{"compound": "Sc₆In₂CN", "space_group": "P4/mmm", "method": "MS1", "E_f [eV atom⁻¹]": -0.97}
{"compound": "TiMoFe₂As₄", "space_group": "Pm", "method": "HSE06 hybrid DFT", "E_f [eV atom⁻¹]": -0.40}
{"compound": "Sc₂PdGa₂", "space_group": "Amm2", "method": "r2SCAN meta-GGA", "E_f [eV atom⁻¹]": -0.77}
{"compound": "RhGa2Al6", "space_group": "P-62m", "method": "DFT (PBEsol)", "E_f [eV atom⁻¹]": -0.28}
{"compound": "Hf₄Fe₃Zn", "space_group": "P4/mmm", "method": "DFT (PBEsol)", "E_f [eV atom⁻¹]": -0.30}
{"compound": "HfTiSn₂Se₈", "space_group": "P1̄", "method": "HSE06+D3(BJ)", "remark": "doubtful: it includes the strain energy of another functional's geometry", "E_f [eV atom⁻¹]": -0.84}
{"compound": "InAl₃BN₅", "space_group": "Cm", "method": "SCAN", "remark": "doubtful: it includes the strain energy of another functional's geometry", "E_f [eV atom⁻¹]": -1.09}
{"compound": "Zr₂GaB", "space_group": "R3̄m", "method": "MACE-MPA-0 (machine-learned potential)", "E_f [eV atom⁻¹]": -0.50}